Simulation summary

LaCu₂Si₂(001) surface in I4/mmm, half a plane of La termination above Si by r²SCAN => mean in-plane tensile surface stress 0.7 N/m
cubic BAs in F-43m, Ge on B's site by r²SCAN with HSE06 band edges (remark: further charges may be stable) => ε(+/0) − E_v 1.79 eV, E_c − ε(+/0) 0.04 eV
Ge₇Si₉ in Pm by r²SCAN with HSE06 band edges => p-type pinning energy E_pin(p) − E_VBM -1.55 eV, n-type doping limit below the CBM -0.75 eV
CaGe(BO₃)₂ in R3̄, V_B by r²SCAN with HSE06 band edges => no. of unpaired e⁻ (charge +2) 1, no. of unpaired e⁻ (charge +1) 0.00, no. of unpaired e⁻ (charge -1) 2, no. of unpaired e⁻ (charge -2) 1, no. of unpaired e⁻ (charge -3) 0.00
AgInGeTe4 in I-4, Ge vacancy by HSE06 (remark: further charges may be stable) => ε(2+/0) − E_v 0.54 eV, E_c − ε(2+/0) 0.81 eV, ε(0/-) − E_v 0.85 eV, E_c − ε(0/-) 0.50 eV, ε(-/2-) − E_v 0.94 eV, E_c − ε(-/2-) 0.40 eV
PrBO3 in Pnma, interstitial H, in the growth that favours it most by r²SCAN with HSE06 band edges => ΔH_f (E_F = E_VBM + E_g/2) 1.40 eV
CsCdBr3 in P63/mmc, Cd vacancy by r²SCAN+rVV10 with HSE06 band edges (remark: further charges may be stable) => ZPL energy for electron capture by the -1 charge state 2.25 eV, structural relaxation energy after a defect of charge -1 captures an electron 1.46 eV, avg. phonon energy (e⁻ capture at q = -1) 15 meV, lower bound on the Huang–Rhys factor S for electron capture in charge state -1 94.6, configuration-coordinate crossing-point barrier for electron capture by the -1 charge state 0.11 eV, luminescence peak if a centre of charge -1 captures an electron radiatively 0.79 eV
Sr₃La(CN₂)₂F₅ in Cm, Fᵢ migration, ion charge: -1, path: the easiest that leads in all three directions by r²SCAN on a learned potential's paths => 3D migration barrier 0.51 eV